Simulation summary

Crystal  Symmetry  Case  Functional  Remark  Result
diamond (carbon)  -  Tc at a substitutional site (TcC), charge 0, spin 1/2, about D2d symmetry, nucleus: C with 3 C at 1.50 to 1.51 Å and 1 Tc at 1.83 Å, 1.83 Å from the atom with the most spin, mean of 4 alike  DD-PBE0 on HSE06 geometries  -  isotropic ¹³C hyperfine coupling constant -14.1 MHz; axial component b of the carbon-13 hyperfine tensor (A∥ = a + 2b) 0.72 MHz; integrated spin magnetization in the atom's Voronoi volume 0.012 electrons
amorphous In-Ga-O with In:Ga = 1:5  -  Ga atom (bonded to 5 O; 3.29 Å from the defect) at an O vacancy holding two H (charge 0; as two H on metals; the missing O was bonded to 3 Ga; nearest metals Ga at 1.9 Å, Ga at 1.9 Å, Ga at 2.1 Å, Ga at 3.1 Å and Ga at 3.6 Å)  DFT-r2SCAN  not checked against measurements; a learned potential made the glass; with the core hole its sign may differ  Ga 1s XPS binding energy shift (initial-state approximation) referenced to the mean of all Ga sites in the defect-free film -0.03 eV; ΔEB(Ga 1s, initial state) with respect to the same site in the defect-free cell 0.02 eV
hydroxylated α-Al2O3(0001) (15.3 bridging OH/nm²)  -  band of the bend of CH bonded to two C and Ru (mixed with the C-C stretch of CH bonded to two C and Ru; the 2nd highest in wavenumber of 5 such; 2 modes per cell) at the reacting site after the step O-H* + RuCp2 → O-Ru(C5H5)* + CpH, 1.4 nm² per periodic cell  rev-vdW-DF2  such values missed their lab check in r2SCAN+rVV10; the product may have lower forms  mean harmonic wavenumber weighted by IR intensity 1023 cm⁻¹
monoclinic gallium oxide  -  vanadium replacing Ga, charge +1, spin 1/2, on the Ga site with 6 O at a mean 2.00 Å, about Cs symmetry, nucleus: Ga with 4 O at 1.82 to 1.89 Å, 3.34 Å from the atom with the most spin, mean of 2 alike  PBEsol on HSE06 geometries  -  integrated spin magnetization in the atom's Voronoi volume 0.000 electrons
a shorted capacitor of polar (Pca21) ZrO2 (001) between W(110) electrodes  -  8 cation planes thick, bcc W strained to fit the film, abrupt single-domain model, polarization counted from cubic fluorite, polarized from bottom to top, with one O moved from the film's outermost layer into the electrode at the top interface, one per 80 Å², neutral cell  r2SCAN+rVV10  not checked against measurements  post-relaxation distance from the vacant lattice site to the closest Zr 2.02 Å; post-relaxation distance from the vacant lattice site to the closest W 2.07 Å; post-relaxation distance from the vacant lattice site to the closest O 2.00 Å; distance from the moved O to the nearest W after relaxation 1.96 Å
α-cristobalite SiO2(101) with a single-silanol density of 4.9 nm⁻²  -  reaction O-SiH3* + iPrOH → O-SiH2(OiPr)* + H2 (co-reactant's ligand exchange; following O-H* + SiH3(NiPr2) → O-SiH3* + HNiPr2; the grafted Si is bonded to one O of the surface), A_cell = 1.63 nm²  transition-state theory on rev-vdW-DF2//r2SCAN+rVV10  r2SCAN+rVV10 missed its lab check on barriers; a higher saddle may lie on the way  log10 of the barrier-crossing rate in s⁻¹ per vacant site from the gas phase at 100 °C and 1 Torr -6.0; log10 of the barrier-crossing rate in s⁻¹ per vacant site from the gas phase at 200 °C and 1 Torr -4.9; log10 of the barrier-crossing rate in s⁻¹ per vacant site from the gas phase at 300 °C and 1 Torr -4.1; log10 of the barrier-crossing rate in s⁻¹ per vacant site from the gas phase at 400 °C and 1 Torr -3.6; log10(k/s⁻¹) from the adsorbed state at 100 °C -4.5; log10(k/s⁻¹) from the adsorbed state at 200 °C -1.2
shorted parallel-plate capacitor made of (0001)-oriented WZ Al0.67Sc0.33N and (111)-oriented, silicon-terminated CoSi2 electrodes  -  8 cation planes thick, ordered alloy with zigzag chains of the rarer cation, fluorite-type CoSi2 strained to fit the film, abrupt single-domain model, polarized from bottom to top, with one N vacancy in the outermost layer at the top interface, one per 83 Å², neutral cell, planes counted from the interface that the polarization points away from  r2SCAN+rVV10  not checked against measurements; an electrode reconstructed  Fermi-level-referenced band shift from the defect at cation plane 1 -0.02 eV; Fermi-level-referenced band shift from the defect at cation plane 2 -0.04 eV; Fermi-level-referenced band shift from the defect at cation plane 3 -0.06 eV; Fermi-level-referenced band shift from the defect at cation plane 4 -0.09 eV; Fermi-level-referenced band shift from the defect at cation plane 5 -0.12 eV; Fermi-level-referenced band shift from the defect at cation plane 6 -0.13 eV
Mo(110) slab with a p(2×1) array of O adatoms in threefold-coordinated hollows (½ monolayer)  -  Cl atom (bonded to Mo; one of 3 alike) of intact adsorbed MoOCl4, adsorbed at an areal density of 0.89/nm²  r2SCAN on r2SCAN+rVV10 geometries  partly dissociated, with a bond stretched by over 18%; at best metastable, as a reacted form is lower  net Bader charge of the chlorine atom in the ground state -0.45 e; Bader atomic charge q(Cl) in the core-hole final state, hole charge counted 0.06 e; ΔN_Bader of the adsorbate (core-hole state minus ground state, overestimates charge transfer) 0.83; max–min spread in initial-state Cl 2p3/2 chemical shifts among like atoms 0.13 eV
the reaction H2* → 2 H* on Si-terminated C54-TiSi2(111) precovered with 10.3 Cl per nm²  -  1.36 nm² cell  optB88-vdW//rev-vdW-DF2  the same calculation in rev-vdW-DF2 missed its lab check on clean surfaces' barriers; the surface itself rearranges; the layer rearranges into a lower form than its reference; an adsorbed state may be short-lived; the layer has a lower arrangement that the search missed; the barrier may be far too high, as the path may not begin at the reactant's lowest pose; counts from the reactant's rearranged layer; the top may be too high, as its layer is in a higher form than the reactant's; may include a further rebuilding of the surface  energy barrier for the surface reaction from the adsorbed initial state 0.51 eV
the reaction Ir(cyclo[CH2CHCHCHCHCH])(EtCp)* → Ir(EtCp)* + cyclo[CH2CHCHCHCHCH]* on Ir(100)  -  -  rev-vdW-DF2  -  dTS(Ir-C), breaking bond 2.98 Å; magnitude of the imaginary vibrational wavenumber at the saddle point, slab kept rigid 113 cm⁻¹; q_ads(TS), net Bader charge -0.38 e; ZPE(TS) − ZPE(reactant state) -0.10 eV
clean Si(001)-2×1  -  band of the bend of SiH bonded to B, C and two Si (the higher in wavenumber of 2 such; one mode per cell) at the reacting site after the step BH3(g) → BH2* + H* (at the two atoms of one dimer (bare Si and bare C)), 2.4 nm² cell  rev-vdW-DF2  the product may have lower forms  band position (harmonic approximation) 641 cm⁻¹
decomposition of surface-bound H2O to surface-bound OH and H on Ru(0001) with 2.9 coadsorbed CH2CHCH2 per nm²  -  slab cell with a surface area of 1.02 nm²  harmonic transition-state theory on rev-vdW-DF2  this method missed its lab check on clean surfaces' barriers; any barrier to entering the layer is left out  decadic logarithm of the reactive sticking coefficient at 300 °C in the absence of blocking by the layer -2.7
the reaction Mo(CH3NCH2)* → Mo* + CH3NCH2* on Mo/Si-terminated tetragonal MoSi2(110)  -  -  rev-vdW-DF2  this method puts whole depositions too far uphill  reaction energy for separately adsorbed reactants and products -0.02 eV
ditungsten carbide  P-31m  Zr solute, chemical-potential range limited by precipitation of the pure elements or by vacancies forming spontaneously, without other compounds as competing phases  RPBE on r2SCAN geometries  the same calculation in r2SCAN missed its lab check  activation energy for W-vacancy-mediated diffusion at equilibrium under W-rich conditions, referenced to the most stable site 4.36 eV; activation energy for W-vacancy-mediated diffusion at equilibrium under C-rich conditions, referenced to the most stable site 4.31 eV
gas-phase dissociation IrCp(vtms)(CO) → Ir(vtms)(CO) + Cp  -  vtms: vinyltrimethylsilane  r2SCAN-D4//ωB97X-D3(BJ)  not checked against measurements  dissociation energy at 0 K 3.92 eV
reaction Cu(Me-amd)* → Cu(CH3NC(CH3)NCH2)* + H* on Al-terminated θ-CuAl2(001) precovered with 16.4 H per nm²  -  1.46 nm² cell, Me-amd: N,N'-dimethylacetamidinate  optB88-vdW//rev-vdW-DF2  the same calculation in rev-vdW-DF2 missed its lab check on clean surfaces' barriers; the surface itself rearranges; the layer rearranges into a higher form than its reference, and a lower one may exist; an adsorbed state may be short-lived; it may split as it lands; the barrier may be too high, as the path starts above the reactants' lowest state; the search may have missed a lower arrangement of the layer; may include a further rebuilding of the surface  energy barrier for the surface reaction from the adsorbed initial state 1.26 eV
β-silicon nitride  P6_3/m  C–Ti complex (CSi–TiSi), spin-polarized, total moment 1 μB at charge state +1 and 0 μB at charge state 0, not the lowest-energy structure but a metastable one at charge state 0  HISS  such values missed their lab check  ΔE_rel at q = +1, initial geometry q = 0 0.99 eV; Huang–Rhys factor for lattice relaxation after the charge-state change 0 → +1, evaluated in charge state +1 14; effective vibrational energy ħΩ of the charge +1 state along the +1/0 configuration coordinate 63 meV; ΔE_rel at q = 0, initial geometry q = +1 1.04 eV; Huang–Rhys factor for lattice relaxation after the charge-state change +1 → 0, evaluated in charge state 0 14; effective vibrational energy ħΩ of the charge 0 state along the +1/0 configuration coordinate 69 meV
an extra Sn atom in amorphous ZrO2  -  charge +2, mean over cells' lowest sites  DFT-r2SCAN  this method missed its lab check; a learned potential made the glass  shortest Sn–X distance (X = any atom) 2.07 Å
gaseous Cu(hfac)2⁺  -  triplet, cation of: bis(hexafluoroacetylacetonato)copper  ωB97X-D3(BJ)  a ground state's spin is unsure  center-to-ligand d_min(Cu–O) 1.861 Å; max. central atom-ligand distance d(Cu-O) 2.034 Å; minimum O-Cu-O angle 86 deg; largest O–Cu–O bond angle 175 deg
wurtzite-structure ZnO with 25% of its cation sites occupied by Ca  -  (0001) epitaxial film, biaxial strain of +2%, alloy modelled by one Zn36Ca12O48 SQS, spatially uniform P reversal passing through hexagonal BN-like layers  DFT-r2SCAN  not checked against measurements  polarization switching barrier 98.2 meV per formula unit; total energy change on polarization reversal with the dopant configuration frozen 3.6 meV per formula unit; c-axis spontaneous polarization, half the polarization change on switching 59.8 μC/cm²
amorphous In-Zn oxide (In:Zn = 1:3)  -  Zn atom (with a share of the trapped electrons; neighbours O at 1.98, 2.01 and 2.08 Å; nearest metal In at 2.68 Å; 1.86 Å from the defect) at an O vacancy holding one H (charge -1; as H on metal; the missing O was bonded to 1 In and 3 Zn; nearest metals Zn at 1.9 Å, Zn at 2.0 Å, Zn at 2.1 Å, In at 2.2 Å and Zn at 3.1 Å)  r2SCAN ΔSCF  not checked against measurements; a learned potential made the glass; it may ionize in a larger cell; metals trap two of the electrons, and in HSE06 such forms are almost never as stable as charge +1; without the cell's charged background, about 0.2 eV higher per unit of positive charge  zinc 2p core-level binding energy minus its mean value in the film without defects -0.20 eV
reaction Zr(CH3O)(MeCp)(CH3)* → Zr(CH3O)(MeCp)* + CH3* on Al-terminated D023-ZrAl3(110)  -  -  r2SCAN+rVV10//rev-vdW-DF2  the same calculation in rev-vdW-DF2 missed its lab check  energy barrier for the surface reaction from the adsorbed initial state 0.36 eV
a-InGaZnO (In:Ga:Zn = 2:3:1)  -  11 non-hydroxyl O atoms (those within 4 Å of the defect) at interstitial H (charge -1; as a hydroxyl; nearest metals Zn at 2.4 Å, In at 2.5 Å, In at 2.5 Å, Ga at 2.7 Å and Ga at 2.7 Å)  DFT-r2SCAN  not checked against measurements; a learned potential made the glass; metals trap two of the electrons, and in HSE06 such forms are almost never as stable as charge +1; without the cell's charged background, about 0.2 eV higher per unit of positive charge  initial-state contribution to the mean oxygen 1s binding-energy shift from the same atoms in the absence of the defect -0.07 eV
wurtzite AlN with 12.5% Zn and 4.17% W on the cation sublattice  -  zero stress, single Al40Zn6W2N48 SQS, homogeneous polarization switching via the nonpolar h-BN-like phase  r2SCAN+rVV10  -  transition-state cell volume normalized per cation site 20.15 Å³; c/a ratio at the transition state 1.280; computed energy band gap (at the transition state) 0.4 eV